DFT results

[GGA-PBEsol] MgPt4Ni2Pd2 (Imm2): electronic density of states near the Fermi level (within about 0.2 eV) = 1.229 states/eV per atom, DOS spin polarization near EF = -19.03 %, largest on-site spin moment = 0.424 μ_B
[r2SCAN+rVV10] BaPbCoGe2 (I4mm): electronic density of states near the Fermi level (within about 0.2 eV) = 0.511 states/eV per atom
[MS0] Ir3P2 (P-4m2): electronic density of states near the Fermi level (within about 0.2 eV) = 0.622 states/eV per atom
[vdW-DF-C09] TaC2 (P6/mmm): electronic density of states near the Fermi level (within about 0.2 eV) = 0.448 states/eV per atom, mean Fermi speed = 7.827 10⁵ m/s
[r2SCAN meta-GGA] A15 Cr3Rh (Pm-3n), under biaxial strain of +1% in the (001) plane: electronic density of states near the Fermi level (within about 0.2 eV) = 1.518 states/eV per atom, E_strained − E_unstrained = 4.005 meV per atom, average in-plane stress (tensile positive) = 5.042 GPa
[r2SCAN meta-GGA] Au2Ag2Sn3 (Amm2): electronic density of states near the Fermi level (within about 0.2 eV) = 0.341 states/eV per atom
[r2SCAN meta-GGA] Y2Pd5PtSi (Cm): electronic density of states near the Fermi level (within about 0.2 eV) = 0.311 states/eV per atom
[LAK] NbSnPtS6 (P3m1), P = 4 GPa: electronic density of states near the Fermi level (within about 0.2 eV) = 0.254 states/eV per atom
[mBEEF] AgSmSe2 (R-3m): electronic density of states near the Fermi level (within about 0.2 eV) = 0.663 states/eV per atom, mean Fermi speed = 2.152 10⁵ m/s, DOS spin polarization near EF = 91.34 %, largest on-site spin moment = 5.310 μ_B
[GGA-PBEsol] Co2Au2CuSb (P-6m2): electronic density of states near the Fermi level (within about 0.2 eV) = 1.095 states/eV per atom, DOS spin polarization near EF = -49.36 %, largest on-site spin moment = 1.372 μ_B
[GGA-PBEsol] RhCo2Ni (Pmm2), +0.75% biaxial strain in the (001) plane: electronic density of states near the Fermi level (within about 0.2 eV) = 1.023 states/eV per atom, mean Fermi speed = 2.826 10⁵ m/s, DOS spin polarization near EF = -37.03 %, largest on-site spin moment = 1.775 μ_B, mL (most magnetic element) = 0.074 μ_B, E_strained − E_unstrained = 1.537 meV per atom
[vdW-DF-C09] ScPd2Ga4 (R-3m), +2% uniaxial deformation along [11-20], cell otherwise fixed: electronic density of states near the Fermi level (within about 0.2 eV) = 0.365 states/eV per atom